Formula	Symmetry	Functional	Volume per atom [Å³ per atom]
NbAsO5	P4/nmm	DFT (PBE)	13.6
TiSn2GeO8	P-1	MACE-MPA-0 (machine-learned potential)	11.4
ordered W0.5Mo0.5	Cmmm	DFT (PBEsol)	15.5
Au2SiPSb	Amm2	PET-OMAD-S (machine-learned potential)	21.1
Pt6Si2Ge	P-6	DFT (PBEsol)	14.6
NiAs-type BiNi	-	PET-OMat-S (machine-learned potential)	19.6
SnSi2C3	P3m1	SevenNet-0 (machine-learned potential)	12.5
FeNi2Pt	P4/mmm	EAM (force field)	11.6